Calculated properties

| Crystal | Functional | Remark | E(substitutional Al) − E(most stable Al state there) [eV] | Relative energy of the substitutional Al–vacancy pair on Mo sites, referenced to the most stable Al state there [eV] | Al interstitial(cy) energy relative to the Al ground-state configuration there [eV] |
|---|---|---|---|---|---|
| Al diffusion along the Σ13 symmetric tilt grain boundary of bcc Mo with boundary plane (510) and tilt axis [001] | PBEsol | the same calculation in r2SCAN missed its lab check | 0.00 | 1.18 | 0.82 |